Calculated properties

Formula; Symmetry; Theory; Remark; ΔH_f [eV/atom]
Cu-Au-Pd-In compound CuAu₂PdIn; P3m1, trigonal; BEEF-vdW; doubtful: this method may have relaxed the cell to another structure than the given one; -0.06
PtSn₃S₇Se; R3m, rhombohedral; DFT (PBEsol); -; -0.44
sodium silver platinum fluoride (NaAgPtF₆); P312, trigonal; r2SCAN+rVV10; -; -1.84
silver sodium tin fluoride (AgNaSn₂F₆); R3, rhombohedral; HSE06 hybrid DFT; -; -2.18
Co-Mg compound CoMg; Pm3̄m, cubic; RPA@PBEsol; doubtful: it includes the strain energy of another functional's geometry; 0.22
cesium magnesium silver selenide (CsMgAgSe₂); Cmme, orthorhombic; DFT-LDA; -; -0.92
ordered Zn₀.₂Cd₀.₈S₀.₂Se₀.₈; Imm2, orthorhombic; r2SCAN meta-GGA; -; -0.78
Sr2CaSbBr3; P4/mmm; DFT (PBEsol); -; -1.83
Ti-Fe-Ru-Rh compound Ti₆FeRuRh₄; I4/mmm, tetragonal; r2SCAN meta-GGA; -; -0.70
NaHTe; C2; r2SCAN meta-GGA; doubtful; -0.49
SnMo₃S₅Te₃; P3m1, trigonal; r2SCAN meta-GGA; doubtful: it includes the strain energy of another functional's geometry; -0.51
YIn2GaN4; Pm; r2SCAN+SOC; -; -0.59
Ti-V-Cu compound Ti₂VCu; P4₂/mmc, tetragonal; HSE06 hybrid DFT; -; 0.07
Ge5SnS5Te; P3m1; r2SCAN meta-GGA; doubtful: it relaxed to a cell whose proportions differ from the given one's by over 8%; -0.15
ordered Mg₀.₄Hg₀.₆S₀.₈Se₀.₂; R3m, rhombohedral; PET-OMAD-S (machine-learned potential); -; -0.66
Rb2YScS4; P2/m; r2SCAN meta-GGA; -; -2.10
barium disulfide; I4/mcm, tetragonal; DFT-LDA; -; -1.72
francium barium chloride (Fr₂BaCl₄); I4/mmm, tetragonal; HSE06 hybrid DFT; -; -2.30
ordered TiSSe₀.₅Te₀.₅; P3m1, trigonal; vdW-DF3-opt1; -; -1.23
Sc-Ru-Al-Sn compound Sc₃RuAl₃Sn₂; P6̄2m, hexagonal; optB88-vdW; doubtful: it includes the strain energy of another functional's geometry; -0.61
CrCo5; P-62m; SevenNet-l3i5 (machine-learned potential); -; 0.01
PbGe₃Sn₂S₂Se₄; Amm2, orthorhombic; r2SCAN meta-GGA; -; -0.30
CsHF; C2/m, monoclinic; r2SCAN meta-GGA; -; -1.88
BeCu₂SiTe₄; I4̄2m, tetragonal; r2SCAN meta-GGA; -; -0.18